* Cr at the Σ13 (510)[001] symmetric tilt grain boundary in bcc Mo, substituting for Mo 3.5 Å from the boundary plane, one solute atom per 0.76 nm²: r²SCAN (remark: this method missed its lab check) segregation energy ΔE_seg from a bulk Mo substitutional site (negative if bound) 0.04 eV